DFT results

A Ga atom (neighbours O at 1.80, 1.84 and 1.93 Å; H at 1.65 Å; nearest metal Zn at 3.05 Å; 1.65 Å from the defect) at an O vacancy holding one H (charge +1; as H on metal; the missing O was bonded to 1 In, 1 Ga and 2 Zn; nearest metals Ga at 1.9 Å, Zn at 2.1 Å, Zn at 2.5 Å, In at 2.6 Å and Ga at 3.5 Å) in amorphous InGaZnO$_4$ cooled from the melt at 3 K/ps was studied in DFT (r2SCAN) (remark: such values missed their lab check; a learned potential made the glass), where its ⁷¹Ga quadrupole coupling C_Q (eQV_zz/h) equals -16.0 MHz and its EFG asymmetry parameter η equals 0.17.